Computed values

* HfTi2C in Cmmm: LDA (remark: doubtful: it includes the strain energy of another functional's geometry) formation energy -0.45 eV per atom
* Sr2TaN3 in C2/c: r²SCAN formation energy -1.36 eV per atom
* Al3CoNi3Pt in No. 99: LDA (remark: doubtful: it includes the strain energy of another functional's geometry) formation energy -0.54 eV per atom
* BaIrS2 in No. 63: MACE-MPA-0 (machine-learned potential) formation energy -1.03 eV per atom
* BaGa4Mg in No. 191: MACE-MPA-0 (machine-learned potential) formation energy -0.36 eV per atom
* Ga4SbP3 in P63mc: HSE06 formation energy -0.39 eV per atom
* Cr3Au5 in Cmmm: LDA (remark: not the ground state; doubtful: it includes the strain energy of another functional's geometry) formation energy 0.43 eV per atom
* Ag3Zn6GaB2O12 in I222: PBEsol formation energy -1.45 eV per atom
* Ti8SiGeC4S2 in Imm2: r²SCAN formation energy -1.17 eV per atom
* PdAgSn4 in P4/mmm: r²SCAN formation energy -0.10 eV per atom
* MgIn2ZnSn2 in Ibam: r²SCAN formation energy 0.02 eV per atom
* Y3AuAl3Ge2 in P-62m: r²SCAN+SOC (remark: doubtful: it includes the strain energy of another functional's geometry) formation energy -0.82 eV per atom